Computed values

[PBE] CrRb4S4 in P-42_1c, No. 114: max. atomic moment = 1.71 μ_B, magnetization = 0.00 T, lowest energy among non-FM spin configurations, referenced to FM = -1 meV per magnetic atom